{"formula": "cubic gallium phosphide", "case": "Ru on the Ga site (Ru_Ga), net spin 0 μB at charge +1 and 1 μB at charge 0", "xc": "r²SCAN", "remark": "such energies were too low in their lab check", "classical (Franck-Condon) emission energy for radiative electron capture at charge +1 [eV]": 1.00, "vertical photoionization energy for electron emission from charge state 0 [eV]": 1.35, "vertical luminescence energy for valence-band hole capture, initial defect charge 0 [eV]": 0.49, "vertical hole photoionization energy of the defect in charge state +1 [eV]": 0.85}
{"formula": "beta-gallium oxide", "case": "N interstitial (N_i), net spin 1 μB at charge 0 and 0 μB at charge -1, in a metastable form at charge 0", "xc": "DD-r2SCAN", "remark": "such values missed their lab check", "classical (Franck-Condon) emission energy for radiative electron capture at charge 0 [eV]": 0.42, "vertical photoionization energy for electron emission from charge state -1 [eV]": 3.75}
{"formula": "ordered Hf0.5Zr0.5O2", "sg": "#7", "case": "Mg on the Hf site (Mg_Hf), net spin 1 μB at charge +1 and 0 μB at charge 0, in a metastable form at charge 0", "xc": "HSE06", "remark": "the same atoms are lower as another defect; such energies were too low in their lab check", "classical (Franck-Condon) emission energy for radiative electron capture at charge +1 [eV]": 3.30}
{"formula": "zinc-blende SiGe", "sg": "F-43m", "case": "Sb on Si's site next to interstitial H, an ordered alloy, net spin 0 μB at charge +2 and 1 μB at charge +1, in a metastable form at charge +1", "xc": "DD-r2SCAN", "remark": "one charge is never the lowest (negative U); the pair isn't bound at some charges; such values missed their lab check", "classical (Franck-Condon) emission energy for radiative electron capture at charge +2 [eV]": 0.54, "vertical photoionization energy for electron emission from charge state +1 [eV]": 0.68, "vertical luminescence energy for valence-band hole capture, initial defect charge +1 [eV]": 0.41, "vertical hole photoionization energy of the defect in charge state +2 [eV]": 0.55}
{"formula": "monoclinic HfO2", "sg": "P21/c", "case": "As on O's site, on the O site with 3 Hf neighbours at a mean 2.08 Å, net spin 0 μB at charge +3 and 1 μB at charge +2, in a metastable form at charge +3", "xc": "HSE06", "remark": "it has rearranged away from the named sites; one charge is never the lowest (negative U); the host also self-traps holes; such energies were too low in their lab check", "vertical luminescence energy for valence-band hole capture, initial defect charge +2 [eV]": 1.18, "vertical hole photoionization energy of the defect in charge state +3 [eV]": 4.42}
{"formula": "wurtzite GaN", "sg": "P63mc", "case": "Cd on Ga's site next to a vacancy of N, net spin 1 μB at charge +1 and 0 μB at charge 0", "xc": "HSE06", "remark": "one charge is never the lowest (negative U); such energies were too low in their lab check", "classical (Franck-Condon) emission energy for radiative electron capture at charge +1 [eV]": 1.77, "vertical hole photoionization energy of the defect in charge state +1 [eV]": 1.44}
{"formula": "α-alumina", "case": "vacant Al site (Va_Al), net spin 3 μB at charge +2 and 2 μB at charge +1", "xc": "DD-r2SCAN", "remark": "the same atoms are lower as another defect; such values missed their lab check", "classical (Franck-Condon) emission energy for radiative electron capture at charge +2 [eV]": 6.69, "vertical photoionization energy for electron emission from charge state +1 [eV]": 9.91, "vertical luminescence energy for valence-band hole capture, initial defect charge +1 [eV]": 0.24, "vertical hole photoionization energy of the defect in charge state +2 [eV]": 3.46}
{"formula": "HfSiO4", "sg": "I41/amd", "case": "Al on Si's site, net spin 1 μB at charge 0 and 0 μB at charge -1", "xc": "HISS", "remark": "the same atoms are lower as another defect; such values missed their lab check", "classical (Franck-Condon) emission energy for radiative electron capture at charge 0 [eV]": 5.38, "vertical hole photoionization energy of the defect in charge state 0 [eV]": 2.83}
{"formula": "low quartz (silica)", "case": "Al on the Si site (Al_Si), net spin 2 μB at charge +1 and 1 μB at charge 0", "xc": "HISS", "remark": "such values missed their lab check", "classical (Franck-Condon) emission energy for radiative electron capture at charge +1 [eV]": 6.52, "vertical hole photoionization energy of the defect in charge state +1 [eV]": 2.45}
{"formula": "C", "sg": "Fd-3m", "case": "Ni on C's site, net spin 1 μB at charge +1 and 2 μB at charge 0", "xc": "HSE06", "remark": "the spin is unsure; such energies were too low in their lab check", "classical (Franck-Condon) emission energy for radiative electron capture at charge +1 [eV]": 3.70, "vertical photoionization energy for electron emission from charge state 0 [eV]": 4.12, "vertical luminescence energy for valence-band hole capture, initial defect charge 0 [eV]": 1.18, "vertical hole photoionization energy of the defect in charge state +1 [eV]": 1.60}
{"formula": "diamond cubic silicon", "case": "defect pair of a substitutional B dopant and a substitutional In dopant (B_Si–In_Si), net spin 1 μB at charge -1 and 0 μB at charge -2", "xc": "HISS", "remark": "the pair isn't bound at some charges; such values missed their lab check", "classical (Franck-Condon) emission energy for radiative electron capture at charge -1 [eV]": 0.37, "vertical photoionization energy for electron emission from charge state -2 [eV]": 0.79, "vertical luminescence energy for valence-band hole capture, initial defect charge -2 [eV]": 0.63, "vertical hole photoionization energy of the defect in charge state -1 [eV]": 1.05}
{"formula": "monoclinic ZrO2", "sg": "P21/c", "case": "Ca on Zr's site, net spin 0 μB at charge 0 and 1 μB at charge -1", "xc": "DD-r2SCAN", "remark": "one charge is never the lowest (negative U); such values missed their lab check", "classical (Franck-Condon) emission energy for radiative electron capture at charge 0 [eV]": 0.14}